According to LAK, AgSc2In (#123) has a density of states N(E) averaged over approximately EF ± 0.2 eV of 0.808 states/eV per atom. According to r²SCAN, MnNiO2 (Cmmm) (at 12 GPa) (remark: without LO-TO splitting) has a top zone-centre optical mode of 545 1/cm. According to Stillinger-Weber (force field), HgZn2S3 (#186) has an elastic constant C44 of 21.69 GPa, a VRH Poisson's ratio of 0.358, a longitudinal wave speed cL in a polycrystal of 4.700 km/s, a transverse sound velocity vt of the polycrystalline aggregate of 2.211 km/s and a Debye temperature from elastic constants of 266.6 K. At the r²SCAN level, InAl4N5 (#44) ((001) biaxial strain, ε = -2%) shows a maximum distance from Al to its first-shell neighbors of 1.910 Å and a perpendicular strain ε⊥ along the (001) normal of 2.142 %. According to LDA, Ir2PtCu2Al3 (Cmm2) has a density of states N(E) averaged over approximately EF ± 0.2 eV of 0.335 states/eV per atom. According to SCAN, Cs2KRbCa4Sb4 (#107) has a calculated band-gap energy of 1.90 eV. At the r2SCAN+D3(BJ) level, Bi2Te5 (C2/m) shows a calculated band-gap energy of 0.00 eV. According to GGA-PBEsol, cubic antiperovskite Ba3SnO (remark: without LO-TO splitting) has a top zone-centre optical mode of 164 1/cm.